PBE gives Ag₂AsClTl₂ in Pmn2₁ (-2% uniaxial strain along [001]) a DOS near EF (about ±0.4 eV) of 0.137 states/eV per atom, an energy difference ΔE with respect to the unstrained lattice of 0.557 meV atom⁻¹ and a uniaxial stress (+ tensile, − compressive) of -0.434 GPa.
SevenNet-0 (machine-learned potential) gives CoO in I-4m2 (+1.2% shear strain between [110] and [001]) (remark: doubtful) an energy difference ΔE with respect to the unstrained lattice of 0.216 meV atom⁻¹ and a stress in shear of 0.504 GPa.